Simulation summary

Formula & Case & Functional & Remark & Result \\
\hline
reaction Rh(C2H4)2(Cp)* → Rh(C2H4)2* + (Cp)* on Rh(211) precovered with 7.9 NH per nm² & surface cell area 1.78 nm² & optB88-vdW//rev-vdW-DF2 & the same calculation in rev-vdW-DF2 missed its lab check on clean surfaces' barriers; any barrier to entering the layer is left out & E$_{TS}$ relative to the gas-phase reactant 0.05 eV \\
MoO$_{2}$F$_{2}$* → MoO$_{2}$F* + F* on Mo(110) already carrying 14.3 × 10¹⁴ Al adatoms/cm² & surface cell area 1.12 nm² & r2SCAN+rVV10//rev-vdW-DF2 & the same calculation in rev-vdW-DF2 missed its lab check on clean surfaces' barriers & E$_{TS}$ relative to the gas-phase reactant -4.02 eV; TS energy shift, covered minus clean surface, gas-referenced 0.09 eV \\